Simulation summary

Calculations on single Rh atom on freestanding graphene containing a C monovacancy at 4% biaxial tension with HSE06+rVV10 on r²SCAN+rVV10 geometries (remark: not checked against measurements; leaving the opening costs more) yield an energy barrier for passing through the monolayer from the landing site of 2.12 eV. With r²SCAN+rVV10, we obtain for Bi adatom on porous free-standing graphene lacking one six-atom ring, the 6 dangling-bond edge atoms each capped by one H (remark: not checked against measurements; assumes that the spin changes freely) an energy barrier for passing through the monolayer from the landing site of 1.95 eV. Calculations on an isolated Mo atom on unsupported graphene with a divacancy whose rim has 4 C sites occupied by N with rev-vdW-DF2 on r²SCAN+rVV10 geometries (remark: not checked against measurements; leaving the opening costs more) yield an energy barrier for passing through the monolayer from the landing site of 0.49 eV. Calculations on Cs adatom on free-standing graphene with a tetravacancy (one C and its three nearest neighbours removed) with HSE06+rVV10 on r²SCAN+rVV10 geometries (remark: not checked against measurements) yield an energy barrier for passing through the monolayer from the landing site of 6.75 eV.